Simulation summary

ScAsS (P4/nmm)
functional: DFT (LDA)
formation energy: -1.58 eV/atom

bismuth scandate (BiScO₃) (R3c, #161)
functional: DFT (LDA)
formation energy: -2.58 eV/atom